Calculated properties

Ga(CH₃)₃ + SiHCl₃ → Ga(SiCl₃)(CH₃)₂ + CH₄ (silylation, gas phase) by ωB97M-V//ωB97X-D3(BJ) → transmission coefficient κ (Eckart tunneling, highest TS, 100 °C) 4.2, transmission coefficient κ (Eckart tunneling, highest TS, 200 °C) 2.2, transmission coefficient κ (Eckart tunneling, highest TS, 300 °C) 1.7, transmission coefficient κ (Eckart tunneling, highest TS, 400 °C) 1.5
gas-phase reaction of MoOF₄ with SiH₃N(CH₃)₂ to give MoO(N(CH₃)₂)F₃ and SiH₃F by ωB97M-V//ωB97X-D3(BJ) (ωB97X-V for some structures) → transmission coefficient κ (Eckart tunneling, highest TS, 100 °C) 1, transmission coefficient κ (Eckart tunneling, highest TS, 200 °C) 1, transmission coefficient κ (Eckart tunneling, highest TS, 300 °C) 1, transmission coefficient κ (Eckart tunneling, highest TS, 400 °C) 1
gas-phase ligand exchange Cu(iPr-amd) + Al(CH3)3 → Cu(CH3) + Al(iPr-amd)(CH3)2, iPr-amd: N,N'-diisopropylacetamidinate by ωB97M-V//ωB97X-D3(BJ) → transmission coefficient κ (Eckart tunneling, highest TS, 100 °C) 1, transmission coefficient κ (Eckart tunneling, highest TS, 200 °C) 1, transmission coefficient κ (Eckart tunneling, highest TS, 300 °C) 1, transmission coefficient κ (Eckart tunneling, highest TS, 400 °C) 1
the gas-phase protolysis Cu(hfac)(vtms) + HCl → Cu(vtms)Cl + Hhfac, Hhfac: hexafluoroacetylacetone (enol), hfac: hexafluoroacetylacetonate, vtms: vinyltrimethylsilane, SiC5H12 by ωB97M-V//ωB97X-D3(BJ) → transmission coefficient κ (Eckart tunneling, highest TS, 100 °C) 1, transmission coefficient κ (Eckart tunneling, highest TS, 200 °C) 1, transmission coefficient κ (Eckart tunneling, highest TS, 300 °C) 1, transmission coefficient κ (Eckart tunneling, highest TS, 400 °C) 1
gas-phase conversion of ZrF₄ to ZrClF₃ via protonolysis by HCl with release of HF by ωB97M-V//ωB97X-D3(BJ) → transmission coefficient κ (Eckart tunneling, highest TS, 100 °C) 1, transmission coefficient κ (Eckart tunneling, highest TS, 200 °C) 1, transmission coefficient κ (Eckart tunneling, highest TS, 300 °C) 1, transmission coefficient κ (Eckart tunneling, highest TS, 400 °C) 1
gas-phase reaction MoO2Br2 + Si(NH2)4 → MoO(OSi(NH2)3)(NH2)Br2, second reactant: a molecular model of an amino group; surface modeled: silicon nitride by ωB97M-V//ωB97X-D3(BJ) (ωB97X-V for some structures) (remark: another of the model's groups binds in the highest saddle, which may lie too low) → transmission coefficient κ (Eckart tunneling, highest TS, 100 °C) 1, transmission coefficient κ (Eckart tunneling, highest TS, 200 °C) 1, transmission coefficient κ (Eckart tunneling, highest TS, 300 °C) 1, transmission coefficient κ (Eckart tunneling, highest TS, 400 °C) 1
gas-phase ligand exchange between WF₆ and SiH₂Cl₂ to form WClF₅ and SiH₂ClF by ωB97M-V//ωB97X-D3(BJ) → transmission coefficient κ (Eckart tunneling, highest TS, 100 °C) 1, transmission coefficient κ (Eckart tunneling, highest TS, 200 °C) 1, transmission coefficient κ (Eckart tunneling, highest TS, 300 °C) 1, transmission coefficient κ (Eckart tunneling, highest TS, 400 °C) 1
gas-phase reaction Si(CH3)3(N(CH3)2) + Si(NH2)4 → Si(CH3)3(NH2) + Si(NH2)3(N(CH3)2), second reactant: a molecular model of an amino group; surface modeled: silicon nitride by ωB97M-V//ωB97X-D3(BJ) → transmission coefficient κ (Eckart tunneling, highest TS, 100 °C) 1, transmission coefficient κ (Eckart tunneling, highest TS, 200 °C) 1, transmission coefficient κ (Eckart tunneling, highest TS, 300 °C) 1, transmission coefficient κ (Eckart tunneling, highest TS, 400 °C) 1
vapor-phase conversion of MoBr₄ and SiH₃ into MoBr₃ and SiH₃Br by an abstraction mechanism by ωB97M-V//ωB97X-D3(BJ) → transmission coefficient κ (Eckart tunneling, highest TS, 100 °C) 1, transmission coefficient κ (Eckart tunneling, highest TS, 200 °C) 1, transmission coefficient κ (Eckart tunneling, highest TS, 300 °C) 1, transmission coefficient κ (Eckart tunneling, highest TS, 400 °C) 1
gas-phase ligand exchange between WOCl₄ and AlH(CH₃)₂ to form WH(O)Cl₃ and Al(CH₃)₂Cl by ωB97M-V//ωB97X-D3(BJ) → transmission coefficient κ (Eckart tunneling, highest TS, 100 °C) 1, transmission coefficient κ (Eckart tunneling, highest TS, 200 °C) 1, transmission coefficient κ (Eckart tunneling, highest TS, 300 °C) 1, transmission coefficient κ (Eckart tunneling, highest TS, 400 °C) 1
vapor-phase conversion of CoCl₂ into CoHCl₃ via HCl oxidative addition by ωB97M-V//ωB97X-D3(BJ) (remark: spin-contaminated) → Eckart tunneling factor at the highest transition state (100 °C, doublet path) 1, Eckart tunneling factor at the highest transition state (200 °C, doublet path) 1, Eckart tunneling factor at the highest transition state (300 °C, doublet path) 1, Eckart tunneling factor at the highest transition state (400 °C, doublet path) 1
gas-phase protolysis Ru(C2H5)Cp(CO)2 + N2H4 → Ru(NH2NH)(C2H5)(CO)2 + CpH by ωB97M-V//ωB97X-D3(BJ) → transmission coefficient κ (Eckart tunneling, highest TS, 100 °C) 1, transmission coefficient κ (Eckart tunneling, highest TS, 200 °C) 1, transmission coefficient κ (Eckart tunneling, highest TS, 300 °C) 1, transmission coefficient κ (Eckart tunneling, highest TS, 400 °C) 1